DFT results

[r2SCAN+U] AgFeF4 (silver iron fluoride) (Cmcm) (remark: without LO-TO splitting): highest optical phonon frequency at Γ = 554 1/cm
[r2SCAN+U] Ba2VO4 (barium vanadium oxide) (Pnma) (remark: has imaginary modes; without LO-TO splitting): highest optical phonon frequency at Γ = 777 1/cm
[r2SCAN+U] F5OTi2 (P3_221) (remark: has imaginary modes; without LO-TO splitting): highest optical phonon frequency at Γ = 646 1/cm
[r2SCAN+rVV10] BeCdSn2As4 (beryllium cadmium tin arsenide) (I-42m) (remark: without LO-TO splitting): highest optical phonon frequency at Γ = 494 1/cm
[DFT-r2SCAN] B36CCa3Si9 (R3m) (remark: without LO-TO splitting): highest optical phonon frequency at Γ = 1060 1/cm
[r2SCAN+rVV10] SbSiTe3 (R-3) (remark: without LO-TO splitting): highest optical phonon frequency at Γ = 497 1/cm
[DFT-r2SCAN] La2AlRhO6 (lanthanum aluminum rhodium oxide) (Fm-3m) (remark: has imaginary modes; without LO-TO splitting): highest optical phonon frequency at Γ = 825 1/cm
[DFT-r2SCAN] AlO2SY (P4mm) (remark: without LO-TO splitting): highest optical phonon frequency at Γ = 631 1/cm
[DFT-r2SCAN] BrH3Li4O3 (P2_1/m) (remark: without LO-TO splitting): highest optical phonon frequency at Γ = 3778 1/cm
[DFT-r2SCAN] LiCu2O2 (lithium copper oxide) (Pnma) (remark: without LO-TO splitting): highest optical phonon frequency at Γ = 626 1/cm
[r2SCAN+U] GeWF6 (R-3) (remark: has imaginary modes; without LO-TO splitting): highest optical phonon frequency at Γ = 607 1/cm
[DFT-r2SCAN] MgZn2S3 (magnesium zinc sulfide) (Imm2) (remark: without LO-TO splitting): highest optical phonon frequency at Γ = 363 1/cm
[DFT-r2SCAN] GaLiO4Si (Pna2_1) (remark: without LO-TO splitting): highest optical phonon frequency at Γ = 1056 1/cm
[DFT-r2SCAN] FeS14Si2Y6 (P3) (remark: without LO-TO splitting): highest optical phonon frequency at Γ = 564 1/cm
[DFT-r2SCAN] BaMg2Ti2O7 (barium magnesium titanium oxide) (Imm2) (remark: has imaginary modes; without LO-TO splitting): highest optical phonon frequency at Γ = 714 1/cm
[r2SCAN+rVV10] C4H6FN3Zn (I-42d) (remark: without LO-TO splitting): highest optical phonon frequency at Γ = 3146 1/cm